DFT results

Formula  Space group  Case  Functional  Remark  Maximum zone-center phonon frequency (no LO-TO splitting) [cm⁻¹]
Rb4ClBr3  Pm-3m, cubic  -  HSE  without LO-TO splitting  92
Pt3Ni2Ag  P4/mmm, tetragonal  -  EAM (force field)  without LO-TO splitting  243
K3TaSe3S  Cm  -  GGA-PBEsol  without LO-TO splitting  427
FeCd2Ag  P4/mmm, tetragonal  -  MACE-MPA-0 (machine-learned potential)  without LO-TO splitting  182
Sn2S3  C2/m, monoclinic  -  LDA  without LO-TO splitting  293
Nb4N5  I4/m  +1.6% biaxial strain in the (001) plane, other dimensions held  GGA-PBEsol  without LO-TO splitting  629
SrPdCd  P-6m2, hexagonal  -  GGA-PBEsol  without LO-TO splitting  165
KCaBr3  Cmcm, orthorhombic  under biaxial strain of -2.25% in the (001) plane, other dimensions fixed  r²SCAN  without LO-TO splitting  227
orthorhombic perovskite SrZrO3  Pnma, orthorhombic  -  r²SCAN  without LO-TO splitting  788
KGaSi  P63/mmc, hexagonal  -  LDA  without LO-TO splitting  392
ZrMoSn2S8  C2/m  -  r²SCAN  without LO-TO splitting  339
ZrPbO4  I-4m2, tetragonal  -  SevenNet-l3i5 (machine-learned potential)  without LO-TO splitting  581
ZrCrAu8  P4/m, tetragonal  -  r²SCAN  without LO-TO splitting  178
Nb3CuAu2Zn6  Cmmm  -2.4% uniaxial strain along [010]  r²SCAN  without LO-TO splitting  239
Hg3Se2Te  Imm2, orthorhombic  -  PET-MAD-S 1.6 (machine-learned potential)  without LO-TO splitting  167
TaVWRu  P4mm  -4.5% uniaxial strain along [110]  GGA-PBEsol  without LO-TO splitting  301